We ran r²SCAN+U on Sr2HfMoO6 in P21/c and found that its first-neighbor distance r(Mo–O) is 2.01 Å, its first-neighbor distance r(Hf–O) is 2.05 Å and its first-neighbor distance r(Sr–O) is 2.55 Å. We ran HSE on ordered Hf0.5Ti0.5Se2 in #10 and found that its theoretical band gap is 0.47 eV. When Zn3CuSc in #11 is calculated with r²SCAN, the ΔH_f is -0.24 eV/atom. When Zr3MgC in #63 is calculated with r²SCAN, the worst-axis ρ_0λ is 32.2 ×10⁻¹⁶ Ω m². When Sn4Ir3RhCa2 in #115 is calculated with r²SCAN, the imaginary part of the interband dielectric function at 3 eV is 7.8 and the imaginary part of the interband dielectric function at 5 eV is 5.7. We ran r²SCAN on InBaGe in #194 and found that its position of the reflectivity dip is 670 nm and its reflectivity at the dip wavelength is 39 %. When AlCu5 in #65 is calculated with r²SCAN, the position of the reflectivity dip is 460 nm and the reflectivity at the dip wavelength is 39 %. We ran r²SCAN on GaInIrCa in #12 and found that its magnitude of the In quadrupole coupling constant is 162 MHz, its highest-frequency In NQR line is 25.5 MHz, its EFG V_zz (Ga) is 8.51 ×10²¹ V/m², its electric field gradient asymmetry η at the gallium nucleus is 0.07, its magnitude of the Ga quadrupole coupling constant is 35.2 MHz and its highest-frequency Ga NQR line is 17.6 MHz. We ran r²SCAN on Co9VNb2 in #123 and found that its Bader partial charge averaged over Nb sites is 1.20 e, its Bader partial charge averaged over V sites is 1.09 e and its Bader partial charge averaged over Co sites is -0.39 e. When GaCuYCa in #216 is calculated with r²SCAN, the number of 4p electrons per gallium atom in filled states is 2.9 and the gallium 4p band centre (filled states only, Fermi level at zero) is -1.47 eV. When CaGe3Se4 in #6 is calculated with r²SCAN, the C46 is 1.0 GPa. When InPtSr2 in #38 is calculated with r²SCAN, the EFG V_zz (In) is 9.38 ×10²¹ V/m², the electric field gradient asymmetry η at the indium nucleus is 0.20, the magnitude of the In quadrupole coupling constant is 175 MHz and the highest-frequency In NQR line is 29.1 MHz.